Computed values

With r²SCAN, we obtain for La2NiPt4Ga3 [P-4m2] a lanthanum electric field gradient (Vzz) of 3.57 ×10²¹ V/m², a ηQ(La) of 0.68, a magnitude of e²qQ/h at the La site of 17.8 MHz, a highest nuclear quadrupole resonance frequency of lanthanum of 3.62 MHz, a nickel electric field gradient (Vzz) of -2.87 ×10²¹ V/m² and a ηQ(Ni) of 0.00.
With r2SCAN+rVV10, we obtain for CdAl2Te2Se2 [P1] a cadmium electric field gradient (Vzz) of 2.10 ×10²¹ V/m² and a ηQ(Cd) of 0.29.